Simulation summary

According to DFT (r2SCAN), cleavage fracture on a (111) plane decorated with Sb_Cu substitutional defects in cubic Cu (Fm-3m, #225) (4.52 Sb atoms/nm² (1 per 4 primitive surface cells), charge-neutral supercell, cleaved between atomic layers 2.06 Å apart) (remark: this method missed its lab check) has a change in the relaxed work of separation per Sb atom (its segregation energy from the crystal to the new surface, negative if it embrittles) of -2.09 eV and a relative change in the relaxed work of separation (from the pure crystal's) of -48.2 %.

According to r2SCAN+rVV10 on r2SCAN geometries, cleavage fracture on a (111) plane decorated with Sb_Al substitutional defects in cubic Al (Fm-3m, #225) (3.63 Sb atoms/nm² (1 per 4 primitive surface cells), charge-neutral supercell, cleaved between atomic layers 2.30 Å apart) (remark: the same calculation in r2SCAN missed its lab check) has a change in the relaxed work of separation per Sb atom (its segregation energy from the crystal to the new surface, negative if it embrittles) of -1.44 eV and a relative change in the relaxed work of separation (from the pure crystal's) of -37.9 %.